Computed values

When the VCl4 + CH3 → VCl3 + CH3Cl TS (abstraction, gas phase) (triplet PES) is calculated with ωB97X-D3(BJ), the length of the breaking V–Cl bond is 2.12 Å, the Mayer bond order (MBO) of the V–Cl bond being broken is 1.13, the C-Cl distance (forming bond) is 2.65 Å and the BO_Mayer(C–Cl) of the forming bond is 0.15.
We ran RPBE on rescaled rev-vdW-DF2 geometries on outward diffusion of C at the Si-terminated MnP-type RhSi(011) surface (b < a < c setting, 1.3 C/nm², from the most stable site 2.15–4.3 Å deep to the most stable site within 2.15 Å of the surface) (remark: not checked against measurements; a whole plane shifted sideways, so it may depend on the slab's size) and found that its overall activation energy (no ZPE) is 1.11 eV.